First-principles data

With DFT (PBE), we obtain for a (111)-oriented cubic Cu2Co surface in Fm-3m (6.4 Å thick) (remark: doubtful: the cells may differ in a second way, such as a distortion that only some of them made, so their differences needn't come from the stated change) a net moment of 0.6 μB/atom.
Calculations on the (0001) surface of LiFe6Ge4 in R-3m (6.4 Å film) with DFT (PBEsol) (remark: doubtful) yield a net moment of 1.0 μB/atom.
Calculations on hexagonal AgCo in P-6m2 with DFT (PBE) yield a net moment of 0.9 μB/atom.
With r2SCAN meta-GGA, we obtain for the (100) surface of TiVO4 in I-4m2 (3.8 Å film) a net moment of 0.2 μB/atom.
With DFT-LDA, we obtain for a (10-10)-oriented NiAs-type iron(II) telluride surface (10.7 Å thick) a net moment of 1.1 μB/atom.
With DFT (PBE), we obtain for a (100)-oriented orthorhombic CoFeB2 surface in Pmn2_1 (4.5 Å thick) a net moment of 0.4 μB/atom.
Calculations on the (001) surface of B20 MnSi in P213 (4.4 Å film) with PW91 yield a net moment of 1.0 μB/atom.
With DFT (PBE), we obtain for Mn2P2As3Cl3 in P31m a net moment of 0.9 μB/atom.